Computed values

r²SCAN with semicore states run on a-InGaZnO4 cooled at a rate of 3 × 10¹² K/s, O atom (bonded to 2 In and 2 Zn at 2.00 to 2.21 Å), non-defective cell, melt-quench realization 3 (remark: such values missed their lab check; a learned potential made the glass) finished: ¹⁷O quadrupolar coupling constant C_Q = 3.03 MHz
r²SCAN+rVV10 run on bulk HfF4 (space group C2/c), etch reaction HfF4(s) + 3 CH3SH(g) → HfF(SCH3)3(g) + 3 HF(g) finished: overall reaction energy per atom removed = 5.44 eV